Calculated properties

[PET-OMat-S (machine-learned potential)] B31 NiSi, ε_biax = -3% in the (001) plane, all other strains zero: ΔE vs. the undeformed cell = 29.48 meV per atom, avg. in-plane stress (+ = tension) = -14.02 GPa
[LDA] Nb3V3As2 [R32] (remark: doubtful): mean density of states in a window of roughly ±0.2 eV centred on EF = 0.533 states/eV per atom
[PBE] rhombohedral ordered In0.6Sc0.4N [R-3m], in the Lu3Sc2N5 lattice: calculated band gap Eg = 1.1 eV
[PBE+D3(BJ)] rhombohedral As2SeTe2 [R-3m]: E_f = -0.1 eV atom⁻¹
[PBEsol] monoclinic GaScY6N8 [C2/m], [010] axis strained uniaxially by +3%: average volume per atom = 14 Å^3/atom
[r2SCAN] Sr2TiRuO6 [P4/mmm] (remark: doubtful): average volume per atom = 12 Å^3/atom
[PBEsol] SnSi2O6 [C2]: lowest zone-center optical phonon frequency (negative if imaginary) = 108.9 1/cm
[PBEsol] orthorhombic In2ScY3N6 [Pmmm]: directional harmonic mean hole mass ⟨1/mh*⟩⁻¹ = 0.259 m_e